At the optB88-vdW//rev-vdW-DF2 level, cyclo[CH(SiI3)CHCHCHCH] adsorbed on Si-terminated ZrSi2(021) (axes c < a < b) (remark: the same calculation in rev-vdW-DF2 missed its lab check on binding energies) shows a harmonic free energy of adsorption at 10 Pa (200 °C) of -0.19 eV, a harmonic free energy of adsorption at 10 Pa (300 °C) of 0.14 eV and a harmonic free energy of adsorption at 10 Pa (400 °C) of 0.46 eV.